Calculated properties

InGaAlAs3 (P1), Ge substituting for Al (site 1 of 2), 1 in 4; MACE-MPA-0 (machine-learned potential); substitution energy E_sub: 1.4 eV